- Hf2CuZn3 [Fmmm]: DFT-r2SCAN real permittivity ε′ at 633 nm -5.2, Im(ε) at 633 nm 17
- RhGa2Al intermetallic [Cmcm]: DFT-r2SCAN real permittivity ε′ at 633 nm 11, Im(ε) at 633 nm 21
- Ba2Mg7 intermetallic [R-3m]: DFT-r2SCAN real permittivity ε′ at 633 nm -13, Im(ε) at 633 nm 15
- MoMnRh2 [I4/mmm]: DFT-r2SCAN real permittivity ε′ at 633 nm 6.4, Im(ε) at 633 nm 42